Calculated properties

scission of surface-bound RuCl₂(CO)₂ into surface-bound RuCl₂(CO) and CO on Ru(0001) predosed with N to 5.9 atoms/nm² (slab cell with a surface area of 1.02 nm²) was studied in rev-vdW-DF2 (remark: this method missed its lab check on clean surfaces' barriers; the barrier may be too high, as the path starts above the reactants' lowest state; the saddle has no imaginary mode on a rigid slab), where its ETS − EIS, with the adsorbed reactant as initial state equals 1.09 eV and its ΔETS relative to the clean surface (gas-phase reference for both) equals 2.24 eV.

Within optB88-vdW//rev-vdW-DF2, MoO(CH₃)F₃(ads) → MoOF₃(ads) + CH₃(ads) on Mo(110) (remark: the same calculation in rev-vdW-DF2 missed its lab check) is found to have an ETS − EIS, with the adsorbed reactant as initial state of 0.33 eV.

cleavage of hydrogen from surface-bound CHNH, with HCN and H both staying adsorbed, on θ-CuAl₂(001) terminated by aluminum was studied in optB88-vdW//rev-vdW-DF2 (remark: the same calculation in rev-vdW-DF2 missed its lab check), where its ETS − EIS, with the adsorbed reactant as initial state equals 1.58 eV.

Within optB88-vdW//rev-vdW-DF2, the reaction CH2OH* → HCHO* + H* on Rh(211) (remark: the same calculation in rev-vdW-DF2 missed its lab check) is found to have an ETS − EIS, with the adsorbed reactant as initial state of 0.61 eV.

Within r2SCAN+rVV10//rev-vdW-DF2, N₂H₄* → NH₂NH* + H* on Ir(211) (remark: the same calculation in rev-vdW-DF2 missed its lab check) is found to have an ETS − EIS, with the adsorbed reactant as initial state of 0.70 eV and an apparent activation energy relative to the gas-phase reactant of -1.64 eV.